First-principles data

Q: What does r²SCAN+rVV10 give for Zn-doped layered hexagonal BeO (4.17% of cation sites, layers held flat) (fully relaxed, single Be$_{46}$Zn$_{2}$O$_{48}$ SQS) (remark: not checked against measurements)?
A: The energy relative to the wurtzite phase is 286.1 meV per formula unit.

Task: estimate the transition-state theory on HSE06-D3(BJ)//r²SCAN+rVV10 with a ωB97M-V cluster correction result for the reaction N-H* + AlMeCl2 → N-AlCl2* + CH4 (first ligand exchange) on β-phase Si$_{3}$N$_{4}$(0001) at coverages of 6.0 NH$_{2}$ nm⁻² and 6.0 NH nm⁻² (lateral cell size 1.50 nm²) (remark: r2SCAN+rVV10 missed its lab check on barriers).
Answer: log10 of the rate constant of crossing the barrier in s⁻¹ (from the adsorbed state, 100 °C) -9.3, log10 of the rate constant of crossing the barrier in s⁻¹ (from the adsorbed state, 200 °C) -4.5, log10 of the rate constant of crossing the barrier in s⁻¹ (from the adsorbed state, 300 °C) -1.3 and log10 of the rate constant of crossing the barrier in s⁻¹ (from the adsorbed state, 400 °C) 0.9

Q: What does HSE give for Ge on Zn's site in ZnTe (F-43m) (net spin 1 μB at charge +1 and 0 μB at charge 0)?
A: The mass-weighted displacement ΔQ between the charge states (+1/0) is 3.07 amu^½ Å and the largest displacement of an atom between the charge states (+1/0) is 0.12 Å.

Task: estimate the optB86b-vdW on r²SCAN geometries result for vacancy-assisted Pt migration in V$_{2}$AlC (vanadium aluminium carbide) (P6$_{3}$/mmc, hexagonal) (substitutional on the Al site, paired with V_Al) (remark: not checked against measurements).
Answer: solute-vacancy binding energy (positive if they attract) -0.01 eV

Task: estimate the binary-encounter-Bethe (BEB) theory on G0W0 levels//ωB97X-D3(BJ) result for gaseous Hf(MeCp)(NMe2)2 (name: bis(dimethylamido)(methylcyclopentadienyl)hafnium) (remark: not checked against measurements).
Answer: total electron-impact ionization cross section at 8 eV 0.890 Å², total electron-impact ionization cross section at 10 eV 2.63 Å², total electron-impact ionization cross section at 12 eV 4.69 Å², total electron-impact ionization cross section at 15 eV 8.76 Å², total electron-impact ionization cross section at 20 eV 17.1 Å² and total electron-impact ionization cross section at 30 eV 28.7 Å²

Task: estimate the HISS result for interstitial H in amorphous In-Ga-Zn oxide (In:Ga:Zn = 10:1:1) (remark: a learned potential made the glass; the activation energy is too high, to judge by measurements).
Answer: standard deviation over samples of the long-range migration barrier from the deepest site (charge +1) 0.16 eV

Task: estimate the r²SCAN with half a core hole result for an O atom (neighbours Ga at 1.85 Å (which has 4 O), Zn at 2.04 Å (4 O), In at 2.11 Å (5 O), Zn at 2.26 Å (4 O); 3.52 Å from the defect) at an O vacancy (charge +2; the missing O was bonded to 1 In, 1 Ga and 1 Zn; nearest metals Ga at 1.8 Å, Zn at 2.1 Å, In at 2.4 Å, Zn at 3.3 Å and In at 3.4 Å) in amorphous In-Ga-Zn oxide (In:Ga:Zn = 5:1:3) (remark: such values missed their lab check; a learned potential made the glass).
Answer: shift of the onset of the O K-edge absorption (relative to the same atom without the defect) 0.54 eV and shift of the centroid of the O K-edge absorption (relative to the same atom without the defect) -0.23 eV

Task: estimate the HSE result for a Fe-for-Hf substitution in ordered Hf$_{0.5}$Zr$_{0.5}$O$_{2}$ (Pc, monoclinic) (polar orthorhombic phase, Hf and Zr in alternate (001) planes, charge +1, spin 5/2, about C1 symmetry, nucleus: Zr with 7 O at 2.03 to 2.25 Å, 3.31 Å from the atom with the most spin) (remark: not checked against measurements; a lower, rearranged state exists).
Answer: quadrupole coupling eQVzz/h of ⁹¹Zr 20.2 MHz and field-gradient asymmetry η 0.58

Q: What does r²SCAN on HSE06 geometries give for a Ca–Ti defect pair (Ca$_{Al}$–Ti$_{Al}$) in AlN (aluminium nitride) (charge -1, spin 1/2, about Cs symmetry, nucleus: Ti with 4 N at 1.90 to 2.05 Å, part of the defect and with the most spin) (remark: transition-metal guests' couplings missed their lab check; much of the isotropic part may be the PAW potential's error; the orbital term is left out, and may be large; in a test radical the isotropic part was over 25% off the all-electron value)?
A: The isotropic ⁴⁷Ti hyperfine coupling a is 23.1 MHz.

Task: estimate the HISS result for fluorine incorporated in place of oxygen in an amorphous oxide of In, Ga and Zn in the atomic ratio 2:1:3 (on the O site with neighbors In (2.10 Å), In (2.10 Å), Zn (2.17 Å) and In (2.26 Å) in the pristine host) (remark: a learned potential made the glass; not checked against measurements; one site in one model).
Answer: Fermi level, counted upwards from the conduction band minimum, at which the ion takes two electrons and parts into a neutral O vacancy and a distant ion (charge +1) 0.88 eV

Q: What does r²SCAN-D4//ωB97X-D3(BJ) give for the post-reaction complex of the ligand exchange RuH(O)F$_{3}$ + SiH$_{4}$ → RuH$_{2}$(O)F$_{2}$ + SiH$_{3}$F in the gas phase (calculated as a singlet) (remark: not checked against measurements; a species has a lower, rearranged form)?
A: The enthalpy at 298 K relative to the separated reactants is -155.5 kJ/mol.

Task: estimate the CCSD(T)//ωB97X-D3(BJ) result for the gas-phase exchange SiH$_{2}$(CH$_{3}$)(N(CH$_{3}$)$_{2}$) + SiH$_{4}$ = SiH$_{3}$N(CH$_{3}$)$_{2}$ + SiH$_{3}$CH$_{3}$ (remark: not checked against measurements).
Answer: reaction enthalpy at 298 K 6.5 kJ/mol

Task: estimate the ωB97M-V/SMD//B3LYP-D4 with no outer waters and a literature proton hydration energy result for [Pd(C$_{5}$H$_{7}$O$_{2}$)(H$_{2}$O)$_{2}$]⁺(aq) = [Pd(C$_{5}$H$_{7}$O$_{2}$)(OH)(H$_{2}$O)](aq) + H⁺(aq) (ligand, in any protonation state: acetylacetonate) (remark: this method missed its lab check; the method's mean absolute error on like measurements is 4.1 log units; a structure keeps a stray imaginary mode).
Answer: pKa at 25 °C 3.5 and standard Gibbs energy of reaction at 25 °C 19.9 kJ/mol

Q: What does binary-encounter-Bethe (BEB) theory on G0W0 levels//ωB97X-D3(BJ) give for gaseous PMe2(NHtBu) (name: (tert-butylamino)dimethylphosphine) (remark: not checked against measurements)?
A: The electron energy at the peak of the ionization cross section is 70 eV.

Q: What does r²SCAN on HSE06 geometries give for O on As's site next to S on As's site in zinc-blende GaAs (F-43m) (charge +1, spin 1/2, about Cs symmetry, nucleus: Ga with 4 As at 2.45 Å, 4.08 Å from the atom with the most spin, mean of 2 alike) (remark: this charge is never the stable one; the isotropic part lacks core polarization; in a test radical the isotropic part was over 25% off the all-electron value)?
A: The isotropic ⁶⁹Ga hyperfine coupling a is 81.0 MHz and the axial ⁶⁹Ga hyperfine coupling b (A∥ = a + 2b) is 6.62 MHz.

Task: estimate the r²SCAN with a full core hole result for an O atom (neighbours Ga at 1.87 Å (which has 4 O), Ga at 1.90 Å (5 O), Zn at 1.96 Å (4 O)) in a-GaZnO (Ga:Zn = 1:1) (quenched, defect-free, sample ID 2, 1 eV broadening applied, energy calibrant: measured ZnO peak) (remark: not checked against measurements; a learned potential made the glass).
Answer: peak cross-section of the O K-edge absorption (1st of 3 peaks) 1.09 Mb, peak cross-section of the O K-edge absorption (2nd of 3 peaks) 0.94 Mb and peak cross-section of the O K-edge absorption (3rd of 3 peaks) 0.56 Mb

Task: estimate the LAK with a full core hole on r²SCAN geometries result for an O atom (neighbours Ga at 1.80 Å (which has 4 O), Ga at 1.87 Å (5 O), Ga at 2.12 Å (6 O)) in a-GaZnO (Ga:Zn = 5:1) (quenched, defect-free, sample ID 7, 1 eV broadening applied, energy calibrant: measured ZnO peak) (remark: such values missed their lab check; a learned potential made the glass).
Answer: onset of the O K-edge absorption (where the cross-section reaches 0.25 Mb) 532.46 eV, centroid of the O K-edge absorption (over 528 to 548 eV) 538.82 eV, peak energy of the O K-edge absorption (1st of 3 peaks) 535.0 eV, peak energy of the O K-edge absorption (2nd of 3 peaks) 540.6 eV and peak energy of the O K-edge absorption (3rd of 3 peaks) 544.8 eV

Task: estimate the r²SCAN+rVV10 result for a single Ti adatom on bare C54-TiSi2(001) (remark: this method missed its lab check on barriers; the adatom is metastable, as it's lower once it enters or rearranges the surface; it may sink or react before it hops; a lower route may have been missed; the thin slab distorts; the surface is metastable, as it has a lower form).
Answer: hopping diffusion barrier in the second easiest direction 0.801 eV

Q: What does r²SCAN give for a F interstitial defect in Pd (palladium) (Fm$\bar{3}$m, cubic) (most favorable position, F 4-fold coordinated by Pd) (remark: run without spin, though r2SCAN would give the crystal moments)?
A: The Bader charge of F is -0.63 e and the Bader volume of F is 8.1 Å³.

Task: estimate the r²SCAN result for a Si–Zn defect pair (Si$_{In}$–Zn$_{Ga}$) in CuAu-I ordered In$_{0.5}$Ga$_{0.5}$As (In and Ga in alternate (001) planes (the real alloy is mostly random), charge 0, C1 symmetry, local vibrational mode: the 3rd highest of 3).
Answer: isotope shift of the harmonic wavenumber (³⁰Si in place of ²⁸Si at the defect's Si) -9.6 cm-1

Q: What does transition-state theory on PBEsol with r²SCAN+rVV10's prefactor give for a Re adatom on Au(111) (remark: the same calculation in r2SCAN+rVV10 missed its lab check on barriers)?
A: The rate per path of hopping in the easiest direction (25 °C) is 2.9e+10 s⁻¹ and the rate per path of hopping in the easiest direction (100 °C) is 6.7e+10 s⁻¹.

Q: What does r²SCAN give for antipolar orthorhombic (Pbca) ZrO$_{2}$ doped with 12.5 cat.% Gd, charge-compensated by oxygen vacancies on 3.12% of the O sites (in-plane cell vectors of the polar phase's (001) plane scaled by 0% biaxial strain, own orientation of lowest energy, one special quasi-random Zr$_{28}$Gd$_{4}$O$_{62}$ cell) (remark: not checked against measurements; a more distorted form of the stress-free polar phase is lower)?
A: The energy relative to the polar Pca21 film is -11.4 meV per formula unit.

Q: What does r²SCAN give for N hopping between interstitial positions in Os (osmium) (P6$_{3}$/mmc, hexagonal) (remark: this method missed its lab check on diffusivities; reaching this path from the most stable site may cost more)?
A: The migration barrier for diffusion in three dimensions (without zero-point energy) is 1.71 eV and the migration barrier for diffusion in three dimensions (with zero-point energy) is 1.66 eV.

Task: estimate the r²SCAN+rVV10 result for one triplet O2 molecule in x = 1.75 composition of a-SiOₓ modeled by Si$_{40}$O$_{70}$ (at one cell's bottleneck, in a ring of 7 Si and 7 O atoms, centred 1.99 Å from the nearest atom of the undisturbed glass, closest contact O to O 2.49 Å) (remark: the glass is a bond-switching model; the search can miss sites where the gas takes an electron or reacts).
Answer: length of the hop over the barrier 8.2 Å, largest net move of an atom of the glass in the hop over the barrier 0.0 Å, barrier of that single hop from its shallower side (at coarser settings) 0.96 eV and barrier of that single hop from its deeper side (at coarser settings) 0.98 eV

Q: What does harmonic transition-state theory on RPBE//rev-vdW-DF2 give for the SiHCl$_{3}$* → SiCl$_{3}$* + H* step on Si-terminated t-MoSi$_{2}$(112) at a C$_{6}$H$_{6}$ precoverage of 1.8 nm⁻² (lateral cell area: 1.65 nm²) (remark: any barrier to entering the layer is left out; only an estimate, as no saddle converged; may be too fast, as any rise to the separated fragments isn't counted)?
A: The log10 of the reaction probability per collision from the gas (300 °C, if the layer doesn't block it) is -12.5.

Q: What does HISS give for O_i near the o-Hf$_{0.5}$Zr$_{0.5}$O$_{2}$(100)/a-SiO$_{2}$ interface (5.6 Å into the orthorhombic Hf0.5Zr0.5O2 from interface 2, bonded to 2 Hf + 1 O at charge 0, bonded to 2 Hf + 1 Zr at charge -2) (remark: one site in one model; the same calculation in HSE06 missed its lab check)?
A: The transition level above valence band of orthorhombic Hf0.5Zr0.5O2 (0/-2) is 2.91 eV.

Q: What does HSE give for an Au-for-Ce substitution in ceria (ceric oxide)?
A: The distance from the Au atom to its nearest neighbour, O (charge +1) is 2.05 Å, the displacement of the Au atom from the lattice site (charge +1) is 0.00 Å, the distance from the Au atom to its nearest neighbour, O (charge -1) is 1.97 Å, the displacement of the Au atom from the lattice site (charge -1) is 1.17 Å, the distance from the Au atom to its nearest neighbour, O (charge -3) is 2.56 Å and the displacement of the Au atom from the lattice site (charge -3) is 0.01 Å.

Task: estimate the HSE result for an Ir-for-Sc substitution in ordered Sc$_{0.125}$Al$_{0.875}$N (Cm, monoclinic) (alloy with ordered site occupancies) (remark: spin-orbit coupling matters here, and is left out; less sure for a partly filled d or f shell; the host's gap may be too narrow).
Answer: transition level above valence band (-1/-2) 4.27 eV and transition level below conduction band (-1/-2) 1.07 eV

Task: estimate the HSE06 ΔSCF on r²SCAN geometries result for an O atom (neighbours Ga at 1.91 Å (which has 5 O), In at 2.04 Å (5 O), In at 2.07 Å (5 O); 3.92 Å from the defect) at an O vacancy (charge +2; the missing O was bonded to 3 In and 1 Ga; nearest metals Ga at 1.8 Å, In at 2.1 Å, In at 2.1 Å, In at 2.6 Å and Ga at 3.8 Å) in a-InGaO (In:Ga = 2:1) (remark: not checked against measurements; a learned potential made the glass; includes a lasting rearrangement of the glass; without the cell's charged background, about 0.2 eV higher per unit of positive charge).
Answer: core-level O 1s binding-energy shift (relative to its element's mean in the defect-free film) -0.08 eV

Task: estimate the B3LYP-D4/C-PCM result for the Si-C bond of SiF$_{3}$-CH$_{2}$Cl cleaved by water in aqueous solution (a cluster model of an as-made or plasma-treated low-k film) (microsolvated by 3 additional waters, in pure water, associative channel) (remark: this method missed its lab check).
Answer: Gibbs energy rise at 25 °C (between the two points that set ωB97M-V's barrier) 143.7 kJ/mol

Task: estimate the r²SCAN result for a free-standing 2.43 nm thick (010) film of HfSi2 (Cmcm) (16 atomic layers, both faces Si-terminated and cut 2.10 Å above the next Hf layer, 300 K, current along [001]) (remark: not checked against measurements).
Answer: ballistic conductance per width (Fermi level shifted by -0.2 eV) 16.4 G₀/nm, ballistic conductance per width (Fermi level shifted by -0.1 eV) 15.3 G₀/nm, ballistic conductance per width (Fermi level shifted by +0.1 eV) 13.1 G₀/nm and ballistic conductance per width (Fermi level shifted by +0.2 eV) 13.4 G₀/nm

Task: estimate the r²SCAN result for an O atom (bonded to 2 In and 1 Zn; to 2 In and 2 Zn without the defect; 2.63 Å from the defect) at an O vacancy holding one H (charge +1; as H on metal; the missing O was bonded to 3 In and 2 Zn; nearest metals Zn at 1.9 Å, In at 2.1 Å, In at 2.5 Å, In at 2.7 Å and Zn at 2.7 Å) in amorphous In-Zn oxide (In:Zn = 1:2) (remark: not checked against measurements; a learned potential made the glass; without the cell's charged background, about 0.2 eV higher per unit of positive charge; with the core hole its sign may differ).
Answer: initial-state O 1s binding-energy shift (relative to its element's mean in the defect-free film) -0.22 eV and initial-state O 1s binding-energy shift (relative to the same atom without the defect) -0.19 eV